Within r2SCAN, GaBaSr2 (#99) is found to have a lowest optical phonon at the zone centre (negative if imaginary) of 45.86 cm⁻¹.
Al4CuNi5 (#123) was studied in PET-OMat-S (machine-learned potential), where its lowest optical phonon at the zone centre (negative if imaginary) equals 92.50 cm⁻¹.
Within PET-MAD-S 1.6 (machine-learned potential), hexagonal indium mononitride (-0.8% [11-20] uniaxial strain) is found to have a lowest optical phonon at the zone centre (negative if imaginary) of 85.99 cm⁻¹.
Within PET-OMat-S+D3(BJ) (machine-learned potential), Mg3ZnGe2O8 (P-3m1) is found to have a lowest optical phonon at the zone centre (negative if imaginary) of 104.5 cm⁻¹, a mean lattice thermal conductivity at 300 K of 4.002 W/(m K), a lattice thermal conductivity across the c axis at 300 K of 3.180 W/(m K), a lattice thermal conductivity along the c axis at 300 K of 5.646 W/(m K) and a mean lattice thermal conductivity at 300 K with a single isotope of each element of 4.095 W/(m K).
Within LDA, CdPb2Se3 (#164) is found to have a lowest optical phonon at the zone centre (negative if imaginary) of 52.48 cm⁻¹.
NaAgS (P4/nmm) was studied in PBEsol, where its lowest optical phonon at the zone centre (negative if imaginary) equals 31.45 cm⁻¹.
Within PBEsol+D3, InRbO2 (#166) is found to have a lowest optical phonon at the zone centre (negative if imaginary) of 84.23 cm⁻¹.
RhV (#10) was studied in PBEsol, where its lowest optical phonon at the zone centre (negative if imaginary) equals 115.5 cm⁻¹.
Sn2ScLiO6 (#146) (-1.2% [0001] uniaxial strain) was studied in HSE06, where its lowest optical phonon at the zone centre (negative if imaginary) equals 173.2 cm⁻¹.
ordered Ge0.375Si0.625 (#160) (uniaxial strain ∥ [0001]: +1.6%, transverse dimensions constant) was studied in r2SCAN, where its lowest optical phonon at the zone centre (negative if imaginary) equals 65.03 cm⁻¹.
Within PET-OMat-S (machine-learned potential), BiAg2AsO6 (#5) (uniaxial strain ∥ [100]: +2.4%, transverse dimensions constant) is found to have a lowest optical phonon at the zone centre (negative if imaginary) of 45.04 cm⁻¹.
In2VZr3C2 (#156) was studied in PBEsol, where its lowest optical phonon at the zone centre (negative if imaginary) equals 65.52 cm⁻¹, its resistivity from phonons at 300 K (in the basal plane) equals 19.64 μΩ cm, its resistivity from phonons at 300 K (along c) equals 76.22 μΩ cm, its electron-phonon coupling constant λ equals 0.181 and its electrons' mean free path at 300 K equals 13.22 nm.
BiSbO4 (I41/a) was studied in HSE06, where its lowest optical phonon at the zone centre (negative if imaginary) equals 61.34 cm⁻¹.
Within rev-vdW-DF2, NiBi2 (C2/m) is found to have a lowest optical phonon at the zone centre (negative if imaginary) of 48.80 cm⁻¹.
Within r2SCAN, SnZn2GeP4 (#82) is found to have a lowest optical phonon at the zone centre (negative if imaginary) of 93.17 cm⁻¹, a mean lattice thermal conductivity at 300 K of 31.91 W/(m K), a lattice thermal conductivity across the c axis at 300 K of 31.92 W/(m K), a lattice thermal conductivity along the c axis at 300 K of 31.89 W/(m K) and a mean lattice thermal conductivity at 300 K with a single isotope of each element of 35.08 W/(m K).
Within r2SCAN, RbCuO (I4/mmm) is found to have a lowest optical phonon at the zone centre (negative if imaginary) of 49.02 cm⁻¹, a mean electronic relative permittivity of 3.594 and a long-wavelength refractive index (mean over directions) of 1.896.
Within HSE06, hcp cobalt metal (#194) (under +1.5% shear between [1-100] and [0001]) (remark: doubtful: it relaxed to a cell whose proportions differ from the given one's by over 8%) is found to have a lowest optical phonon at the zone centre (negative if imaginary) of -410.2 cm⁻¹.
Within HSE06, CoPt3 (C2/m) (+3.6% biaxial strain in the (001) plane) is found to have a lowest optical phonon at the zone centre (negative if imaginary) of 74.19 cm⁻¹.
Co2AlGe2 (P-3m1) (-1% biaxial strain in the (0001) plane) was studied in HSE06, where its lowest optical phonon at the zone centre (negative if imaginary) equals 162.7 cm⁻¹.
Within HSE06, Al3Zr6CN2 (#12) is found to have a lowest optical phonon at the zone centre (negative if imaginary) of 125.7 cm⁻¹.
Nb2ZrCaB8 (#71) was studied in PBEsol, where its lowest optical phonon at the zone centre (negative if imaginary) equals 187.3 cm⁻¹.
Within PET-OMat-S (machine-learned potential), LiAgSrGe2 (#119) is found to have a lowest optical phonon at the zone centre (negative if imaginary) of 87.42 cm⁻¹.
Ca4Ga6O13 (I-43m) (on the lattice of Ca4Al6O13) was studied in PBEsol, where its lowest optical phonon at the zone centre (negative if imaginary) equals -64.32 cm⁻¹.
Within r2SCAN, SnCa3Sr3S8 (#166) is found to have a lowest optical phonon at the zone centre (negative if imaginary) of 73.41 cm⁻¹, a mean electronic relative permittivity of 4.510 and a long-wavelength refractive index (mean over directions) of 2.124.
Al4Ru5W (#123) was studied in r2SCAN, where its lowest optical phonon at the zone centre (negative if imaginary) equals 73.57 cm⁻¹.
Within BEEF-vdW, Ni2LaP2 (#139) (lattice fixed to that of ZrNi2P2) is found to have a lowest optical phonon at the zone centre (negative if imaginary) of 184.2 cm⁻¹.
ordered Zr0.5Hf0.5V2 (#216) (lattice fixed to that of ZrV4W) was studied in PBEsol, where its lowest optical phonon at the zone centre (negative if imaginary) equals 148.8 cm⁻¹.
Within PBEsol, CoNiSe2 (#166) is found to have a lowest optical phonon at the zone centre (negative if imaginary) of 78.19 cm⁻¹.
Within HISS, InZnAgHf (#99) is found to have a lowest optical phonon at the zone centre (negative if imaginary) of 81.50 cm⁻¹.
Pd4Nb (#87) (biaxially strained by -1% in the (001) plane) was studied in HSE06, where its lowest optical phonon at the zone centre (negative if imaginary) equals 128.3 cm⁻¹.
Within HSE06, ordered Ta0.5Nb0.5Sb (#25) is found to have a lowest optical phonon at the zone centre (negative if imaginary) of 54.08 cm⁻¹.
Within LDA, HfS3 (P21/m) (+5.4% shear strain between [100] and [010]) is found to have a lowest optical phonon at the zone centre (negative if imaginary) of 75.41 cm⁻¹.